compound & symmetry & method & remark & highest zone-center phonon [cm⁻¹] \\
\hline
CuAg7 & P4/mmm & PBEsol & without LO-TO splitting & 199 \\
MnFe2Co2 & Fmmm & MACE-MPA-0 (machine-learned potential) & without LO-TO splitting & 252 \\
Al3ZnSc2 & P6_3/mmc & MACE-MPA-0 (machine-learned potential) & without LO-TO splitting & 403 \\
ordered SnSe1.5Te0.5 & Pmn2_1 & rVV10 & doubtful: it relaxed to a cell whose proportions differ from the given one's by over 8%; without LO-TO splitting & 197 \\
BaIrGaO6 & P312 & PBEsol & without LO-TO splitting & 728 \\
Sn3Mg4 & Immm & MACE-MPA-0 (machine-learned potential) & without LO-TO splitting & 203 \\
K2HF & R-3m & PBEsol & without LO-TO splitting & 699 \\
La6SbTe3S2 & C2/m & PBEsol & without LO-TO splitting & 246 \\
ordered Sn0.5Ge1.5C & P3m1 & PET-MAD-S 1.6 (machine-learned potential) & without LO-TO splitting & 673 \\
InNi2Y & P6_3/mmc & PBEsol & without LO-TO splitting & 210 \\
Zn2SiF8 & C2/m & PET-MAD-S 1.6 (machine-learned potential) & without LO-TO splitting & 703 \\
CaTlTeI & R3m & LDA & without LO-TO splitting & 201 \\